In2Al3P2As3 (R3m), -1.5% biaxial strain in the (11-20) plane, other dimensions held
functional: MACE-MPA-0 (machine-learned potential)
E<sub>strain</sub>: 5.998 meV atom⁻¹
average in-plane normal stress (+ tensile, − compressive): -2.699 GPa

AuNiO<sub>2</sub> (P-4m2, tetragonal), uniaxial [110] strain of +1.2%
functional: WC
DOS within ~0.2 eV of E<sub>F</sub>: 0.683 states/eV per atom

alpha-Si<sub>3</sub>N<sub>4</sub> (P31c, trigonal), (0001) biaxial strain, ε<sub>∥</sub> = -2.25%, ε<sub>⊥</sub> = 0
functional: PBEsol
mean nearest-neighbour distance: 1.710 Å
smallest first-neighbour distance of nitrogen: 1.705 Å
longest N–neighbour distance in the first coordination sphere: 1.732 Å

MnZnF4 (Cmmm)
functional: PBE+U
net spin moment: 0.8 Bohr magnetons per atom

ScAl2N3 (P3m1)
functional: PBEsol
low-frequency dielectric constant: 10

rock-salt TmP
functional: r2SCAN
remark: doubtful
DOS within ~0.2 eV of E<sub>F</sub>: 2.526 states/eV per atom

Sc<sub>2</sub>O<sub>2</sub>Se (I4/mmm, tetragonal)
functional: LDA
theoretical VBM–CBM gap: 1.1 eV

ScTe<sub>2</sub>As<sub>3</sub>Se (R3m, rhombohedral)
functional: PBE+D3(BJ)
E<sub>f</sub>: -0.2 eV/atom

SnPtS<sub>2</sub>Se<sub>2</sub>, sheet, +1% in-plane uniaxial strain perpendicular to the shortest lattice vector
functional: r2SCAN
remark: doubtful
conduction band minimum below the vacuum level: 4.6 eV

Ge<sub>2</sub>Si (P3m1, trigonal), uniaxial [11-20] strain of +1%
functional: GFN1-xTB (tight binding)
theoretical VBM–CBM gap: 0.0 eV

YScTa2Ga4As4 (C222), +1% uniaxial strain along [100]
functional: PBEsol
DOS within ~0.4 eV of E<sub>F</sub>: 0.433 states/eV per atom
E<sub>strain</sub>: 1.071 meV atom⁻¹
uniaxial stress (tension positive): 1.897 GPa

CsRbSn<sub>2</sub>Br<sub>6</sub> (P4/mmm, tetragonal)
functional: PBE+D3(BJ)
average electron effective mass: 0.14 m_e

Ba3Zr2SnO9 (P-3m1)
functional: SevenNet-l3i5 (machine-learned potential)
frequency of the lowest Γ-point optical mode (negative values denote imaginary frequencies): 85.52 1/cm

ordered Zr<sub>0.5</sub>Ti<sub>0.5</sub>Si<sub>2</sub> (F222, orthorhombic), +4.5% [100]/[010] shear strain
functional: PET-MAD-S 1.6 (machine-learned potential)
E<sub>strain</sub>: 6.615 meV atom⁻¹
shear component of the stress tensor: 3.166 GPa

rock-salt HfC
functional: r2SCAN
DOS at E<sub>F</sub>: 0.121 states/eV per atom

CoTiNiAl (Pmmm, orthorhombic), in the CoPtNiAl lattice
functional: PBEsol
theoretical VBM–CBM gap: 0.0 eV